Simulation summary

[r2SCAN ΔSCF on r2SCAN+rVV10 geometries] TiN(111), with a full layer of O in the places of the next N, and H on one O in three, N atom (in C12H35HfN4; bonded to 2 C and Hf) of reacted Hf(NEtMe)4 (turned into C12H35HfN4 (with H3 from the slab, on O)), coverage 0.62 per nm² (remark: not checked against measurements; an idealized termination; other products may be lower): initial-state part of the N 1s shift (relative to N bonded to 2 C and Hf in gaseous Hf(NEtMe)4, after adding the adsorbate-free surface's work function) = 1.64 eV
[PBEsol ΔSCF on HSE06 geometries] Al2SiO5 layer on the (0001) surface of GaN, N atom (bonded to 1 Ge at 1.90 Å and 3 Ga at 1.98 to 2.00 Å; bonded to the added Ge; 1.5 Å into the GaN from the interface at the Ga face (0001) of GaN) at a Ga dangling bond (backed by three N) with Ge in place of the Ga (charge +1; spin moment 1 μB; 0.9 Å into the GaN from the interface at the Ga face (0001) of GaN) in a stack (remark: atoms' shifts narrowly missed their lab check; one small model of the interface): initial-state contribution to the N 1s core-level shift relative to the same atom without the defect = 1.03 eV, N 1s ΔBE, final-state part (with defect minus without, same atom) = -0.20 eV